Simulation summary

Within r2SCAN+rVV10, the reaction SnCl4 → SnCl3* + Cl* on Si(100)-(2×1):H with one H per dimer atom (lateral cell area: 1.18 nm²) is found to have a d(Cl–Si) of the new bond in the product of 2.08 Å.